When MgLaNi2Ga2 (P-3m1) is calculated with DFT (PBEsol), the density of states within about 0.2 eV of the Fermi level is 0.628 states/eV per atom.
We ran DFT-LDA on Fe6GaGe2 (P-62m) and found that its density of states within about 0.2 eV of the Fermi level is 0.998 states/eV per atom, its spin polarisation near the Fermi level is -23.82 % and its largest spin moment on one atom is 1.878 μB.
When Bi3Se4 (R-3m) (+2% strain applied along the [0001] axis) is calculated with GFN1-xTB (tight binding) (remark: doubtful: it relaxed to a cell whose proportions differ from the given one's by over 8%), the energy relative to the unstrained cell is 0.871 meV/atom and the uniaxial stress, positive in tension is 0.492 GPa.
We ran r2SCAN meta-GGA on Hf3Ru (Pm-3n) and found that its volume is 19.1 Å³ per atom.
We ran DFT (PBEsol) on CaPb2S3 (P-3m1) and found that its hole mass (harmonic mean over directions) is 0.238 m_e, its shear modulus (Hill average) is 33.79 GPa, its Young's modulus (Hill average) is 85.49 GPa, its elastic constant C11 is 100.9 GPa and its elastic constant C12 is 32.51 GPa.
We ran r2SCAN meta-GGA on BaCuZn2 (Cmcm) (+1.5% uniaxial deformation along [100], cell otherwise fixed) and found that its density of states within about 0.2 eV of the Fermi level is 0.480 states/eV per atom, its energy relative to the unstrained cell is 1.571 meV/atom and its uniaxial stress, positive in tension is 1.288 GPa.
When Al2B3N5 (I-4m2) is calculated with HSE06 hybrid DFT, the computed band gap is 3.81 eV.
When Mn2Fe5Co (P4mm) is calculated with MACE-MPA-0 (machine-learned potential), the bulk modulus is 140 GPa.
We ran PET-MAD-S 1.6 (machine-learned potential) on Rh4AuMg3 (P4/mmm) and found that its volume is 14.9 Å³ per atom.
When UWB4 (Cmmm) (+3% equibiaxial strain in (001)) is calculated with AM05+SOC (remark: doubtful), the magnetic moment is 0.00 μB per atom.
When AgCN (R3m) (+1% biaxial strain in the (11-20) plane, other dimensions held) is calculated with rev-vdW-DF2, the electron effective mass is 0.66 electron masses.
We ran DFT-LDA on KScBi2O6 (R3) and found that its computed smallest direct gap is 0.570 eV.
When MgAlGaHfO6 (R3) is calculated with DFT (PBEsol), the volume is 10.1 Å³ per atom.
When CuGeF6 (P-31c) is calculated with TASK, the largest spin moment on one atom is 0.819 μB.
We ran MACE-MPA-0 (machine-learned potential) on ScCr5 (C2/m) and found that its formation energy is 0.23 eV per atom.
We ran rVV10 on ordered Al0.5Ga0.5S (Cm) and found that its lowest optical phonon at the zone centre (negative if imaginary) is 75.23 cm⁻¹.